Computed values

With RPBE//rev-vdW-DF2, we obtain for SiCl2* ⟶ SiCl* + Cl* on a 4.4 nm⁻² Cl-precovered, Si-terminated Mo3Si(110) surface (1.35 nm² surface supercell) (remark: not checked against measurements) a ΔE_rxn (species adsorbed separately) of -0.07 eV.
Calculations on the reaction CF3C(O)2CHC(CF3)O* + O* → CF3C(O)2CC(CF3)O* + OH* on Ir(100) with r²SCAN+rVV10//rev-vdW-DF2 (remark: not checked against measurements) yield a ΔE_rxn (species adsorbed separately) of -0.36 eV.
Calculations on the reaction OH* + MeOH → OMe* + H2O (surface group's replacement) on hydroxylated bixbyite Y2O3(111) with 3.1 bridging OH nm⁻² (1.94 nm² surface cell) with r²SCAN+rVV10 (remark: not checked against measurements; the product isn't quite the equation's) yield a final-state energy with the by-product desorbed, referenced to the isolated reactants of -0.02 eV, a relative energy of the adsorbed product state before desorption (separated reactants = 0) of -1.10 eV and a desorption energy E_des of the gaseous product of 1.08 eV.
Calculations on the formation of Mo(HBr)NBr3* from Mo(NH)Br4* on the Mo/N-terminated (001) surface of β-Mo2N with RPBE//rev-vdW-DF2 (remark: this method puts whole depositions too far uphill) yield a ΔE_rxn (species adsorbed separately) of 1.24 eV.
Calculations on the etch step (*Ge)2(*GeH)Ge(OH) + H2O(g) + NH3(g) → (*Ge)2Ge(OH)2 + *GeH2 + NH3(g) (H2O breaking the Ge-Ge dimer bond, with NH3 as the proton's relay) on Ge(100)-(2×1), with one H on each dimer atom (1.28 nm² cell) with r²SCAN+rVV10 (remark: not checked against measurements; other bonds change too) yield a ΣE(isolated products) − ΣE(isolated reactants) of -0.27 eV, a relative energy of the adsorbed product state (separated reactants = 0) of -0.77 eV and a desorption energy of the gas-phase product of 0.50 eV.
With RPBE//r²SCAN+rVV10, we obtain for the etch step (*Si)2SiI2 + I(g) → (*Si)SiI3 + *Si• (I• breaking the Si-Si back bond; once the site has reacted with 1 HI) on Si(111), with one H on each top Si atom (1.15 nm² cell) (remark: not checked against measurements; the path was followed in a higher electronic state; without the halogen atom's spin-orbit coupling) an E(product) − E(separated reactants) of -0.08 eV.
With rev-vdW-DF2, we obtain for TiF4* + SiI3* → TiF3* + SiFI3* over Si-terminated C49 TiSi2(021), with the axes ordered a < c < b (remark: this method puts whole depositions too far uphill; the surface itself rearranges; an adsorbate has partly split) a ΔE_rxn (species adsorbed separately) of 0.23 eV.
Calculations on the reaction SiF* → F* + Si* on Si-terminated tetragonal WSi2(112) precovered with 12.1 O per nm² (1.24 nm² cell) with optB88-vdW//rev-vdW-DF2 (remark: not checked against measurements; the surface itself rearranges; the layer rearranges into a higher form than its reference, and a lower one may exist; an adsorbed state may be short-lived; may include a further rebuilding of the surface) yield a ΔE_rxn (species adsorbed separately) of -0.72 eV.
Calculations on the ligand transfer F* + HCOOH → HCOO* + HF, which hands HCOO to a top Al atom (originally bonded to 2 O and 2 F) on amorphous-phase Al2O3, θ(F) = 7.2 nm⁻² (surface unit cell of 1.11 nm²) with r²SCAN+rVV10 (remark: not checked against measurements; one patch of a glass that a learned potential made; the ligand ends on another atom; the surface is metastable, as it has a lower form) yield an energy change of reaction, separated reactants to products after desorption of 0.04 eV.
Calculations on the reaction BH3(g) → BH2* + H* (dissociative adsorption; BH2 goes to the Ge atom and H to the Si atom) at the two atoms of one dimer (bare Si and bare Ge) on clean Si0.5Ge0.5(001)-(2×1) with ain-plane = a_Si (ε = −2.0%) (surface cell area 2.36 nm²) with HSE06-D3(BJ)//r²SCAN+rVV10 (remark: not checked against measurements; one random arrangement of the alloy; other bonds change too) yield an energy of the product relative to the separated reactants of -1.82 eV.
With r²SCAN+rVV10, we obtain for the etch step (*NH)2(*O)Si(OH) + HCl(g) → (*NH)2(*O)SiCl + H2O(g) (HCl replacing OH) on amorphous Si2N2O with NH2, OH and NH surface densities of 1.7, 3.4 and 3.4 nm⁻², respectively (central Si with r(Si–O) = 1.62, 1.66 Å and r(Si–N) = 1.70, 1.73 Å before reaction, scissile bond 1.62 Å, A_cell = 1.18 nm²) (remark: not checked against measurements; its edge-sharing tetrahedra may be unusually reactive; one patch of a glass that a learned potential made; one site of one small amorphous model; the surface is metastable, as it has a lower form) a ΣE(isolated products) − ΣE(isolated reactants) of 0.24 eV, a relative energy of the adsorbed product state (separated reactants = 0) of -0.21 eV and a desorption energy of the gas-phase product of 0.45 eV.
With RPBE//rev-vdW-DF2, we obtain for CH3CH2OH* → CH2CH2OH* + H* on Rh(111) precovered with 1.3 hfac nm⁻² (1.57 nm² cell, hfac: hexafluoroacetylacetonate) (remark: not checked against measurements) a ΔE_rxn (species adsorbed separately) of 0.30 eV.
Calculations on the dissociation of adsorbed SiCl2CH3 into adsorbed SiClCH3 and Cl on the Co/Si-terminated CoSi2(110) surface with r²SCAN+rVV10//rev-vdW-DF2 (remark: not checked against measurements) yield a ΔE_rxn (species adsorbed separately) of -0.07 eV.
With RPBE//rev-vdW-DF2, we obtain for the dissociation of adsorbed CHCCHCHCHC into adsorbed CCHCHCHCC and H on the Al/Ru-terminated RuAl(110) surface (remark: not checked against measurements) a ΔE_rxn (species adsorbed separately) of 0.08 eV.
Calculations on the surface step CH2C(CH)N* → CH2CN* + CH* on aluminum/copper-terminated η2-CuAl(001), cell axes b < c < a with optB88-vdW//rev-vdW-DF2 (remark: not checked against measurements; the surface itself rearranges) yield a ΔE_rxn (species adsorbed separately) of -0.08 eV.
Calculations on the ligand transfer F* + Zn(C2H5)2 → C2H5* + ZnF(C2H5), which hands C2H5 to a top Zr atom (originally bonded to 6 F) on β-ZrF4(-111) slab (surface unit cell of 1.80 nm²) with ωB97M-V//r²SCAN+rVV10 (remark: not checked against measurements; the product has a lower form) yield an energy change of reaction, separated reactants to products after desorption of 1.93 eV and a desorption energy (E_des) of the gas-phase product of 2.24 eV.